DFT results

Bi₂Hg₅Si₄F₃₆ (#147), (0001) facet by HSE06, with the vacuum from r2SCAN+rVV10 → HSE06 ionisation potential (IP) 11.76 eV, HSE06 electron affinity of the most stable surface 7.43 eV
CdAs₂O₆ (cadmium metaarsenate) (#162), (10-11) facet by HSE06, with the vacuum from r2SCAN+rVV10 → HSE06 ionisation potential (IP) 9.26 eV, electron affinity (EA) from the HSE06 hybrid functional 5.02 eV
Cu₂SiSe₃ (#9), (0 1 0) facet by HSE06, with the vacuum from r2SCAN+rVV10 → HSE06 ionisation potential (IP) 5.53 eV, HSE06 electron affinity of the most stable surface 4.08 eV
sulvanite-type copper tantalum selenide (#215), (1 1 0) facet by HSE06, with the vacuum from r2SCAN+rVV10 → HSE06 ionisation potential (IP) 5.25 eV, HSE06 electron affinity of the most stable surface 2.81 eV
CsNaO (#129), (0 0 1) facet by HSE06, with the vacuum from r2SCAN+rVV10 → HSE06 ionisation potential (IP) 2.07 eV, HSE06 electron affinity of the most stable surface -1.85 eV
LiBiCr₂O₈ (#5), (1 0 1) facet by HSE06, with the vacuum from r2SCAN+rVV10 → HSE06 ionisation potential (IP) 8.60 eV, HSE06 electron affinity of the most stable surface 5.58 eV
TaCoGe (#216), (1 1 0) facet by HSE06, with the vacuum from r2SCAN+rVV10 → HSE06 ionisation potential (IP) 5.15 eV, electron affinity (EA) from the HSE06 hybrid functional 3.38 eV
GaAl₃P₂Se₂ (#160), (11-20) facet by HSE06, with the vacuum from r2SCAN+rVV10 → HSE06 ionisation potential (IP) 5.38 eV, electron affinity (EA) from the HSE06 hybrid functional 3.57 eV